Computed values

Q: What does LDA give for Al-substituted Ga0.75Sc0.25N in the rocksalt structure (Al cation-site fraction 50%) (zero stress, one Al24Sc12Ga12N48 special quasirandom structure (SQS))?
A: The unit-cell dimension a is 4.178 Å.

Task: estimate the ωB97M-V//ωB97X-D3(BJ) result for the vapor-phase ligand metathesis of IrCl3 with Si2H6 giving IrHCl2 and SiH3SiH2Cl (remark: not checked against measurements; strong spin-orbit coupling is left out).
Answer: 298 K reaction enthalpy -115.5 kJ/mol, Gibbs free energy of reaction at 100 °C and 1 bar -120.9 kJ/mol, Gibbs free energy of reaction at 200 °C and 1 bar -122.4 kJ/mol, Gibbs free energy of reaction at 300 °C and 1 bar -123.9 kJ/mol and Gibbs free energy of reaction at 400 °C and 1 bar -125.4 kJ/mol